1. K2Ba3Hf2O5ClF5 (P4/nmm): HSE06 calculated band gap E_g 4.71 eV